DFT results

At the PBEsol level, Ni₂SrF₆ in P3̄1m, No. 162 shows a heat of formation of -2.4 eV atom⁻¹.
According to PBEsol, VWO₄ in I4₁md, No. 109 has a bulk modulus of 260 GPa.